1. Ru(0001) (clean surface), C atom (bonded to 3 H and N, and to Ru of the surface; one of 2 alike) of intact adsorbed Ta(NMe2)5, θ = 0.99 nm⁻²: PBEsol ΔSCF on r2SCAN+rVV10 geometries (remark: its lab check passed, but had no case like this; at best metastable, as a reacted form is lower) C 1s BE (vs. EF, one-point calibration to experiment) 285.10 eV